{"formula": "Sn2GeSi", "sg": "P-4m2, no. 115", "case": "uniaxial strain ∥ [110]: +1%", "xc": "GFN1-xTB (tight binding)", "E(ε) − E(0) [meV per atom]": 0.366, "longitudinal stress in uniaxial tension (+) or compression (−) [GPa]": 0.441}
{"formula": "InGaAl2P3As", "sg": "Amm2", "case": "Amm2 order with 50% unlike pairs", "xc": "GFN1-xTB (tight binding)", "configurational energy (Pmm2 ordering taken as zero) [meV per atom]": 16.15}
{"formula": "tantalum vanadium carbide (Ta4VC5)", "sg": "C2/m, no. 12", "case": "under an applied pressure of 9 GPa", "xc": "MACE-MPA-0 (machine-learned potential)", "V/N [Å^3/atom]": 11}
{"formula": "lanthanum scandium aluminum oxide (La2ScAlO6)", "sg": "C2/m, no. 12", "case": "+1.5% biaxial strain parallel to (100)", "xc": "LDA", "electron effective mass m* [m_e]": 0.86}